## orthorhombic AlBrO (Pmmn)
G₀W₀@r²SCAN results
smallest vertical quasi-particle gap at the G₀W₀ level with an r²SCAN reference: 7.36 eV
E_g,dir − E_g (G0W0 on r2SCAN): 0.33 eV

## perovskite F₃KMg
G₀W₀@r²SCAN results
smallest vertical quasi-particle gap at the G₀W₀ level with an r²SCAN reference: 12.86 eV
E_g,dir − E_g (G0W0 on r2SCAN): 0.33 eV

## cubic BaSnO3 (Pm-3m), start: r²SCAN
G₀W₀@r²SCAN results
smallest vertical quasi-particle gap at the G₀W₀ level with an r²SCAN reference: 3.43 eV
E_g,dir − E_g (G0W0 on r2SCAN): 0.46 eV
measured: smallest direct gap 3.5 eV (cubic perovskite, approximate)

## tetragonal CdCsLiS₂ (I-4m2)
G₀W₀@r²SCAN results
smallest vertical quasi-particle gap at the G₀W₀ level with an r²SCAN reference: 3.89 eV
E_g,dir − E_g (G0W0 on r2SCAN): 0.00 eV

## Li2SeO4 (I-42d)
G₀W₀@r²SCAN results
smallest vertical quasi-particle gap at the G₀W₀ level with an r²SCAN reference: 7.83 eV
E_g,dir − E_g (G0W0 on r2SCAN): 0.02 eV

## LuYAl2O6 (R3)
G₀W₀@r²SCAN results
smallest vertical quasi-particle gap at the G₀W₀ level with an r²SCAN reference: 8.12 eV
E_g,dir − E_g (G0W0 on r2SCAN): 0.03 eV

## trigonal ClSiZn (P-3m1), start: r²SCAN
G₀W₀@r²SCAN results
smallest vertical quasi-particle gap at the G₀W₀ level with an r²SCAN reference: 1.86 eV
E_g,dir − E_g (G0W0 on r2SCAN): 0.00 eV

## hexagonal KPZn (P6₃/mmc), start: r²SCAN
G₀W₀@r²SCAN results
smallest vertical quasi-particle gap at the G₀W₀ level with an r²SCAN reference: 1.99 eV
E_g,dir − E_g (G0W0 on r2SCAN): 0.00 eV

## rock salt FRb (Fm-3m), start: r²SCAN
G₀W₀@r²SCAN results
smallest vertical quasi-particle gap at the G₀W₀ level with an r²SCAN reference: 9.97 eV
E_g,dir − E_g (G0W0 on r2SCAN): 0.11 eV
measured: band gap 10.5 eV (rocksalt, 80 K, direct, Γ15(3/2)-Γ1 interband threshold, optical absorption)

## CrTiO5 (P4/n), start: r²SCAN
G₀W₀@r²SCAN results
smallest vertical quasi-particle gap at the G₀W₀ level with an r²SCAN reference: 3.07 eV
E_g,dir − E_g (G0W0 on r2SCAN): 0.22 eV

## orthorhombic BaCuScTe₃ (Cmcm), start: r²SCAN
G₀W₀@r²SCAN results
smallest vertical quasi-particle gap at the G₀W₀ level with an r²SCAN reference: 1.32 eV
E_g,dir − E_g (G0W0 on r2SCAN): 0.28 eV

## BaHf(BO3)2 (R-3c)
G₀W₀@r²SCAN results
smallest vertical quasi-particle gap at the G₀W₀ level with an r²SCAN reference: 7.73 eV
E_g,dir − E_g (G0W0 on r2SCAN): 0.00 eV

## ZnBeS2 (Pmc21), start: r²SCAN
G₀W₀@r²SCAN results
smallest vertical quasi-particle gap at the G₀W₀ level with an r²SCAN reference: 5.04 eV
E_g,dir − E_g (G0W0 on r2SCAN): 0.06 eV

## monoclinic K₄O₄Si (C2/c), start: r²SCAN
G₀W₀@r²SCAN results
smallest vertical quasi-particle gap at the G₀W₀ level with an r²SCAN reference: 5.90 eV
E_g,dir − E_g (G0W0 on r2SCAN): 0.04 eV

## AlO(OH) (Cmc21)
G₀W₀@r²SCAN results
smallest vertical quasi-particle gap at the G₀W₀ level with an r²SCAN reference: 8.93 eV
E_g,dir − E_g (G0W0 on r2SCAN): 0.00 eV

## rhombohedral H₅Li₄Na (R-3m), start: r²SCAN
G₀W₀@r²SCAN results
smallest vertical quasi-particle gap at the G₀W₀ level with an r²SCAN reference: 6.05 eV
E_g,dir − E_g (G0W0 on r2SCAN): 0.00 eV

## alpha-NaAlO2 (R-3m)
G₀W₀@r²SCAN results
smallest vertical quasi-particle gap at the G₀W₀ level with an r²SCAN reference: 8.52 eV
E_g,dir − E_g (G0W0 on r2SCAN): 0.00 eV

## orthorhombic perovskite CaO₃Zr
G₀W₀@r²SCAN results
smallest vertical quasi-particle gap at the G₀W₀ level with an r²SCAN reference: 6.27 eV
E_g,dir − E_g (G0W0 on r2SCAN): 0.00 eV

## monoclinic F₇KSc₂ (C2/m)
G₀W₀@r²SCAN results
smallest vertical quasi-particle gap at the G₀W₀ level with an r²SCAN reference: 11.03 eV
E_g,dir − E_g (G0W0 on r2SCAN): 0.00 eV

## monoclinic AlInS₂ (P2₁/c), start: r²SCAN
G₀W₀@r²SCAN results
smallest vertical quasi-particle gap at the G₀W₀ level with an r²SCAN reference: 2.69 eV
E_g,dir − E_g (G0W0 on r2SCAN): 0.12 eV

## monoclinic F₇NaSb₂ (C2)
G₀W₀@r²SCAN results
smallest vertical quasi-particle gap at the G₀W₀ level with an r²SCAN reference: 7.76 eV
E_g,dir − E_g (G0W0 on r2SCAN): 0.24 eV

## scheelite-type F₄LiSc
G₀W₀@r²SCAN results
smallest vertical quasi-particle gap at the G₀W₀ level with an r²SCAN reference: 11.28 eV
E_g,dir − E_g (G0W0 on r2SCAN): 0.04 eV

## orthorhombic F₅K₂Sb (Cmcm)
G₀W₀@r²SCAN results
smallest vertical quasi-particle gap at the G₀W₀ level with an r²SCAN reference: 8.42 eV
E_g,dir − E_g (G0W0 on r2SCAN): 0.15 eV

## HgTh(AsO4)2 (I-4), start: r²SCAN
G₀W₀@r²SCAN results
smallest vertical quasi-particle gap at the G₀W₀ level with an r²SCAN reference: 4.41 eV
E_g,dir − E_g (G0W0 on r2SCAN): 0.13 eV